Simulation summary

r²SCAN predicts that Na (space group Im-3m) (-1.5% biaxial strain in the (111) plane) (remark: doubtful: the k-mesh, or the interpolation on it, may be too coarse) has a crystal density of 1.031 g/cm^3, a distance from Na to its farthest first-shell neighbor of 3.704 Å and a lattice strain Δd/d<sub>0</sub> of the (111) planes of 1.223 %. In experiments on unstrained Na (Im-3m), the density is 0.972 g/cm³ (specific gravity, water at 0 C = 1).
HSE06 gives Pt<sub>3</sub>Pd (space group I4/mmm) (biaxially strained by +1.5% in the (001) plane) a N(E) within ~0.2 eV of E<sub>F</sub> of 1.169 states/eV per atom, an average band velocity magnitude at E<sub>F</sub> of 3.482 10⁵ m/s, an E<sub>strained</sub> − E<sub>unstrained</sub> of 0.283 meV atom⁻¹ and a mean biaxial stress (tension positive) of 0.717 GPa.
GGA-PBEsol predicts that KRhS<sub>2</sub> (space group R-3m) has a volume per atom of 19.4 Å^3/atom.
r²SCAN gives Cd<sub>3</sub>Hg<sub>2</sub>SeTe<sub>4</sub> (space group R3m) (under biaxial strain of -2.4% in the (10-10) plane, other dimensions fixed) a lowest ω<sub>opt</sub>(Γ) (< 0 if imaginary) of 14.14 cm^-1.
vdW-DF-cx predicts that Y2IrNiB2N2 (space group P-4m2) has a N(E) within ~0.2 eV of E<sub>F</sub> of 0.312 states/eV per atom.
r²SCAN predicts that AgAl (space group P42/mmc) has a phonon-induced electrical resistivity parallel to the basal plane at 300 K of 11.35 micro-ohm cm, a c-axis resistivity due to electron-phonon scattering at 300 K of 8.408 micro-ohm cm, an electron-phonon coupling strength λ of 0.460 and an electron mean free path λ (300 K) of 11.26 nm.
r²SCAN predicts that FrInTe<sub>2</sub> (space group P6<sub>3</sub>/mmc) has an average electron effective mass of 0.31 mₑ.
PET-OMAD-S (machine-learned potential) gives Si<sub>3</sub>CGe<sub>2</sub> (space group I-4m2) (under uniaxial strain of -3.6% in the [110] direction) a lowest ω<sub>opt</sub>(Γ) (< 0 if imaginary) of 90.67 cm^-1.